Task: estimate the DFT-LDA result for Pt7ZnCu in P312 (remark: doubtful: it includes the strain energy of another functional's geometry).
Answer: mixing enthalpy with respect to P-31m Pt7Cu2 and P-31m Pt7Zn2 -13.65 meV atom⁻¹